{"formula": "Cd2HgTe4Zn", "sg": "Pmm2", "xc": "PET-OMAD-S (machine-learned potential)", "shear modulus (VRH average) [GPa]": 14.81, "modulus of elasticity (Hill average) [GPa]": 39.76, "highest phonon frequency at q = 0 for the cell used in the calculation [cm⁻¹]": 175.5, "HgZn3Te4–HgCd3Te4 mixing energy (Pmm2 endmembers as reference) [meV/atom]": 4.040, "Poisson's ratio from the Hill-averaged bulk and shear moduli": 0.343, "polycrystalline longitudinal elastic wave velocity v_l [km/s]": 3.118}
{"formula": "Au3MgTi2", "sg": "P4/mmm", "xc": "EAM (force field)", "remark": "doubtful: it relaxed to a cell whose proportions differ from the given one's by over 8%", "shear modulus (VRH average) [GPa]": 24.51, "modulus of elasticity (Hill average) [GPa]": 67.91, "single-crystal elastic constant C11 [GPa]": 146.2, "single-crystal elastic constant C12 [GPa]": 58.84, "single-crystal elastic constant C13 [GPa]": 89.53, "single-crystal elastic constant C33 [GPa]": 123.4}
{"formula": "Ag2PbS3", "sg": "Cmc2_1", "xc": "SevenNet-0 (machine-learned potential)", "shear modulus (VRH average) [GPa]": 3.25, "modulus of elasticity (Hill average) [GPa]": 9.53, "Poisson's ratio from the Hill-averaged bulk and shear moduli": 0.468, "polycrystalline longitudinal elastic wave velocity v_l [km/s]": 3.101, "isotropic aggregate V_S [km/s]": 0.765, "θ_D from elastic constants [K]": 87.90}
{"formula": "Al3Gd2LaTe6", "sg": "P1", "xc": "PBEsol", "shear modulus (VRH average) [GPa]": 37.34, "modulus of elasticity (Hill average) [GPa]": 91.56, "highest phonon frequency at q = 0 for the cell used in the calculation [cm⁻¹]": 294.6, "largest on-site spin moment [μB]": 6.965, "LaAlTe2–GdAlTe2 mixing energy (Pm endmembers as reference) [meV/atom]": 3.735, "Poisson's ratio from the Hill-averaged bulk and shear moduli": 0.226}
{"formula": "Zn3CdHg2Se4Te2", "sg": "Cm", "xc": "MACE-MPA-0 (machine-learned potential)", "shear modulus (VRH average) [GPa]": 16.02, "modulus of elasticity (Hill average) [GPa]": 42.78, "highest phonon frequency at q = 0 for the cell used in the calculation [cm⁻¹]": 186.7, "Cd2HgSe2Te–Zn2HgSe2Te mixing energy (P3m1 endmembers as reference) [meV/atom]": 6.701, "Poisson's ratio from the Hill-averaged bulk and shear moduli": 0.335, "polycrystalline longitudinal elastic wave velocity v_l [km/s]": 3.254}
{"formula": "HgS6Zn5", "sg": "C222", "xc": "Stillinger-Weber (force field)", "shear modulus (VRH average) [GPa]": 26.15, "modulus of elasticity (Hill average) [GPa]": 71.16, "Poisson's ratio from the Hill-averaged bulk and shear moduli": 0.361, "polycrystalline longitudinal elastic wave velocity v_l [km/s]": 4.991, "isotropic aggregate V_S [km/s]": 2.330, "θ_D from elastic constants [K]": 284.6}
{"formula": "As2BaBeSr", "sg": "Cmc2_1", "xc": "PET-OMAD-S (machine-learned potential)", "shear modulus (VRH average) [GPa]": 27.01, "modulus of elasticity (Hill average) [GPa]": 65.70, "Poisson's ratio from the Hill-averaged bulk and shear moduli": 0.216, "polycrystalline longitudinal elastic wave velocity v_l [km/s]": 4.053, "isotropic aggregate V_S [km/s]": 2.439, "θ_D from elastic constants [K]": 264.2}
{"formula": "Sc6PtAl2", "sg": "P-62m", "xc": "PET-OMAD-S (machine-learned potential)", "shear modulus (VRH average) [GPa]": 35.48, "modulus of elasticity (Hill average) [GPa]": 90.57, "single-crystal elastic constant C11 [GPa]": 118.3, "single-crystal elastic constant C12 [GPa]": 45.00, "single-crystal elastic constant C13 [GPa]": 51.14, "single-crystal elastic constant C33 [GPa]": 82.93}